DFT-r2SCAN gives tetragonal Ba2Sc2Sb2P (space group I4/mmm, no. 139) a density of states within about 0.4 eV of the Fermi level of 0.810 states/eV per atom.

DFT (LDA) gives a neutral Ti vacancy (next to 3 O) in Ti8CO4 (space group P-4m2) (26-atom cell) a density of states within about 0.4 eV of the Fermi level of 0.660 states/eV per atom.

HSEsol predicts that a neutral C interstitial in CaY8 (space group I4/mmm) (27-atom cell) has a density of states within about 0.4 eV of the Fermi level of 1.357 states/eV per atom.

DFT-PBEsol predicts that trigonal IrAl6Si2 (space group P31m, no. 157) (remark: doubtful) has a density of states within about 0.4 eV of the Fermi level of 0.272 states/eV per atom.

SOGGA gives a neutral Rh interstitial in Ba5Rh2Au (space group Fmmm) (32-atom cell) a density of states within about 0.4 eV of the Fermi level of 0.660 states/eV per atom.

HSEsol predicts that AlB2 (space group P6/mmm) has a density of states within about 0.4 eV of the Fermi level of 0.112 states/eV per atom.

DFT-r2SCAN gives W_Ta in orthorhombic TiTa2Mo (space group Immm, no. 71) (1 in 18) a density of states within about 0.4 eV of the Fermi level of 1.070 states/eV per atom.

DFT-r2SCAN gives Ti4Ta4C7N (space group I-42m) (middle pair) a density of states within about 0.4 eV of the Fermi level of 0.294 states/eV per atom.

DFT-PBEsol predicts that Al_In (site 2 of 4) in orthorhombic Ba2In5Ga3 (space group C222, no. 21) (1 in 15) has a density of states within about 0.4 eV of the Fermi level of 0.299 states/eV per atom.

DFT-r2SCAN gives Ba_i (q = 0) in rhombohedral Ba2PdAu6Si (space group R-3m, no. 166) (30-atom cell) a density of states within about 0.4 eV of the Fermi level of 0.380 states/eV per atom.

DFT-HSE06 gives Cl_Se in rhombohedral silver indium selenide (space group R-3m, no. 166) (1 in 26) a density of states within about 0.4 eV of the Fermi level of 0.071 states/eV per atom.

r2SCAN+SOC predicts that a neutral W vacancy in TaWMo2 (space group P4/mmm) (32-atom cell) has a density of states within about 0.4 eV of the Fermi level of 0.604 states/eV per atom.

SOGGA predicts that monoclinic TiCu2Al (space group P2/m, no. 10) has a density of states within about 0.4 eV of the Fermi level of 0.848 states/eV per atom.

DFT-PBEsol predicts that tetragonal RhSn2 (space group I4/mcm, no. 140) has a density of states within about 0.4 eV of the Fermi level of 0.402 states/eV per atom.

DFT-PBEsol predicts that tetragonal Sc4TiAl3 (space group P4/mmm, no. 123) has a density of states within about 0.4 eV of the Fermi level of 0.783 states/eV per atom, a spin polarisation near the Fermi level of 7.92 % and a largest spin moment on one atom of 1.653 μB.

r2SCAN+SOC predicts that orthorhombic NbMo3 (space group Immm, no. 71) has a density of states within about 0.4 eV of the Fermi level of 0.497 states/eV per atom.

DFT-PBEsol gives cubic Zr6AuSn (space group Pm-3, no. 200) a density of states within about 0.4 eV of the Fermi level of 0.830 states/eV per atom.

DFT-r2SCAN gives Hf substituting for Nb (next to 12 Co, 1 Nb and 3 W) in TaNb2WCo8 (space group P3m1) (1 in 6) a density of states within about 0.4 eV of the Fermi level of 1.392 states/eV per atom.

DFT-HSE06 gives monoclinic TiCrP8 (space group C2, no. 5) (remark: doubtful) a density of states within about 0.4 eV of the Fermi level of 0.177 states/eV per atom and a largest spin moment on one atom of 2.134 μB.

r2SCAN+rVV10 gives Zr2TaSe2S3Te (space group Cm) a density of states within about 0.4 eV of the Fermi level of 0.370 states/eV per atom and an energy of mixing from Zr2TaSe5Te and Zr2TaS5Te in the Cm structure of -5.037 meV/atom.

DFT-PBEsol gives Mn_Si (q = 0) in tetragonal CeMnSi (space group P4/nmm, no. 129) (24-atom cell) a density of states within about 0.4 eV of the Fermi level of 2.148 states/eV per atom.

DFT-PBEsol predicts that Ba_Sr in tetragonal SrPdAgSi2 (space group I-4m2, no. 119) (1 in 5) has a density of states within about 0.4 eV of the Fermi level of 0.446 states/eV per atom.

DFT-PBEsol gives orthorhombic Ti8SiGeC4S2 (space group Imm2, no. 44) a density of states within about 0.4 eV of the Fermi level of 0.348 states/eV per atom and an energy of mixing from Ti4SiC2S and Ti4GeC2S in the P-6m2 structure of 0.834 meV/atom.

DFT (LDA) predicts that V_Y (q = 0) (14-fold site) in tetragonal Y3RhZn2 (space group P4/mmm, no. 123) (24-atom cell) has a density of states within about 0.4 eV of the Fermi level of 0.717 states/eV per atom.